Simulation summary

With LDA on r2SCAN+rVV10 geometries, we obtain for a Pca2_1 ZrO₂ (110) slab in vacuum (3 cation layers) (bulk P ∥ c, clean slab) (remark: not checked against measurements; the film left that phase as it relaxed, and what it became depends on the search) a surface excess energy per unit area relative to the parent crystal, averaged over both sides of 1.723 J/m2, an E_rel (reference: bulk monoclinic P21/c) of 1372.5 meV per cation and an absolute value of the vacuum-level discontinuity across the film of 0.00 eV.
With r2SCAN+rVV10, we obtain for a Pca2_1 HfO₂ (111) slab in vacuum (5 cation layers) (c-axis polarization, substitution of 2 F for one O on both sides of the slab (4 per side, cell area 45 Å²)) (remark: not checked against measurements; includes the effect of the field from its faces' net charge) a slab excess energy over the bulk crystal and isolated HF and H₂O at 0 K, divided by the combined area of both faces of -0.895 J/m2, an energy with respect to the bulk monoclinic (P21/c) phase and isolated HF and H₂O molecules at 0 K of -206.3 meV per cation and an E(products) − E(reactants) per O replaced by 2 F when the clean slab reacts with HF and liberates H₂O of -1.863 eV.
With HSE06 on r2SCAN+rVV10 geometries, we obtain for a free-standing (0001) film of 2 cation layers cut from wurtzite (P63mc) ZnO (2×2 cell, with 1 × (O²⁻ added on the positive face and O²⁻ taken off on the negative face) per 36 Å² cell, faces named by its polarization as cut) (remark: not checked against measurements; the film left that phase as it relaxed, and what it became depends on the search; the phase may yet survive in DFT) a surface excess energy per unit area relative to the parent crystal, averaged over both sides of 0.651 J/m2, an E − E_bulk(wurtzite, P63mc) of 367.3 meV per cation and a vacuum level difference between the polar faces (positive minus negative) of -0.01 eV.
Calculations on a free-standing (111) film of 5 cation layers cut from polar orthorhombic (Pca21) Hf0.5Zr0.5O2 (polar axis c, Hf and Zr in alternate planes, with 1 × (O added as a peroxide) on each face per 45 Å² cell) with PBEsol on r2SCAN+rVV10 geometries (remark: not checked against measurements; includes the effect of the field from its faces' net charge) yield a slab energy in excess of the bulk crystal and free O₂ at 0 K, divided by the total area of both surfaces of 1.369 J/m2, an E_rel w.r.t. monoclinic P21/c bulk and O₂(g) at 0 K of 443.1 meV per cation and an energy change on O₂ uptake by the bare film to form peroxide, per oxygen atom added (negative if favored) of 0.054 eV.
With r2SCAN+rVV10, we obtain for an isolated GaN(0001) slab of 5 cation planes built from the P6_3mc wurtzite phase (before adsorption) (remark: not checked against measurements; unsure, as the film's gap is nearly or fully closed in r2SCAN+rVV10; includes the effect of the field from its faces' net charge; it may have no barrier to the lower form; only metastable) a surface excess energy per unit area relative to the parent crystal, averaged over both sides of 3.451 J/m2, an E − E_bulk(wurtzite, P63mc) of 756.7 meV per cation and a ΔE above the lowest-energy configuration found for the same film of 50 meV per cation.
Calculations on a free-standing (100) film of 2 cation layers cut from α-PbO2-type (Pbcn) TiO2 (indexed on a 4.5 × 5.5 × 4.9 Å cell, bare) with one-shot HSE06 on r2SCAN+rVV10 orbitals and geometries (remark: not checked against measurements; the film left that phase as it relaxed, and what it became depends on the search) yield a surface excess energy per unit area relative to the parent crystal, averaged over both sides of 1.168 J/m2.